Task: estimate the r²SCAN+U result for Sr6YFeB6O18 in R-3 (absolute temperature 300 K).
Answer: frequency ω at which the normalized cumulative κ_L of 100 nm grains reaches 50% 57 1/cm and frequency ω at which the normalized cumulative κ_L of 100 nm grains reaches 90% 179 1/cm

Task: estimate the r2SCAN result for Sr2BN2Br in R-3m.
Answer: mean phonon frequency ⟨ω⟩ for Sr atoms 125 1/cm, mean phonon frequency ⟨ω⟩ for B atoms 758 1/cm, mean phonon frequency ⟨ω⟩ for N atoms 511 1/cm and mean phonon frequency ⟨ω⟩ for Br atoms 91 1/cm